Formula  Symmetry  System  Theory  Remark  Principal component of A(¹⁷⁷Hf) with the smallest absolute value [MHz]  ¹⁷⁷Hf HFC principal value A_ii (second largest in magnitude) [MHz]  Principal component of A(¹⁷⁷Hf) with the largest absolute value [MHz]
monoclinic HfO2  P21/c  vacancy of O, charge +1, spin 1/2, on the O site with 3 Hf at a mean 2.08 Å, about C1 symmetry, nucleus: Hf with 6 O at 2.03 to 2.22 Å, with the most spin  HSE06  hardly checked against measurements for such a metal; the orbital term is left out, and may be large; the isotropic part lacks core polarization  128  132  167